| compound | space group | case | functional | remark | result | measured |
|---|---|---|---|---|---|---|
| Tl | P63/mmc | (0001) surface | r²SCAN+rVV10 | - | E_surf 0.51 J/m2 | Tl (phase not stated): mean surface energy = 0.562 J/m² (545 K, in vacuum or argon) |
| Pb15Tm8MgSb8O48 | P1 | - | r²SCANh | 4f levels left out | calculated band gap 4.07 eV | - |
| scheelite-type BaWO4 | I41/a | (001) surface | RPBE | - | E_ad of H using RPBE 1.61 eV | - |
| Cu23PdO24 | P-1 | - | r²SCAN+U | - | magnetic moment per atom 0.06 μ_B/atom | - |
| Ca5In3 | I4/mcm | - | r²SCAN | the magnetic order is undecided | site magnetic moment (max.) 0.08 μB; saturation magnetization 0.00 T; magnitude of the spin polarization at the Fermi level 7 % | - |
| WB4 | P63/mmc | - | r²SCAN+rVV10 | - | atomic volume 8.2 Å³ per atom | - |
| ordered Sr0.5Ca0.5O2 | C2 | - | r²SCAN | - | shear modulus G 39 GPa; E 102 GPa | - |
| HgGeB4C16N16 | P-3m1 | - | HSE06+D3 | - | atomic volume 16.4 Å³ per atom | - |